α-gallium sesquioxide [R-3c, no. 167]
functional: an optimally tuned hybrid with spin-orbit coupling
calculated energy band gap: 5.35 eV
observed: band gap 5.1 eV (α, corundum)

S7Se2 [P3_1, no. 144]
functional: HSE
calculated energy band gap: 2.76 eV

B4Ca3La2O20Si4 [P-1, no. 2]
functional: HSE
calculated energy band gap: 6.76 eV

As8Ba4GeSi [I-4, no. 82]
functional: r²SCAN+rVV10
calculated energy band gap: 0.82 eV

Mo6Se7 [P1, no. 1]
functional: r²SCAN
calculated energy band gap: 0.18 eV

PbHg5Cd12Se6S12 [Cm]
functional: DD-r²SCANH with spin-orbit coupling
calculated energy band gap: 1.34 eV

La3S6Y [P2_1/m, no. 11]
functional: HSE
calculated energy band gap: 1.61 eV

In2O40Sn19Sr19 [C2, no. 5]
functional: HSE06+D3
calculated energy band gap: 0.67 eV

AlLi2O4Pr [I-42m, no. 121]
functional: r²SCAN
remark: 4f levels left out
calculated energy band gap: 5.14 eV

half-Heusler GeHfPt [F-43m, no. 216]
functional: r²SCANh
calculated energy band gap: 1.69 eV

scandium(III) molybdate [C2/c, no. 15]
functional: r²SCAN
calculated energy band gap: 3.23 eV

NaAgAl2(CO3)2(OH)4 [C2/m, no. 12]
functional: HSE
calculated energy band gap: 5.11 eV

MgPdTeO6 [P312]
functional: r²SCAN
calculated energy band gap: 1.89 eV

Ag2NbRbS4 [I-42m, no. 121]
functional: HSE
calculated energy band gap: 1.54 eV

BO4V [I-4, no. 82]
functional: DD-r²SCANH
calculated energy band gap: 5.93 eV

caesium tetraiodoaluminate [Pnma, no. 62]
functional: HSE
calculated energy band gap: 4.19 eV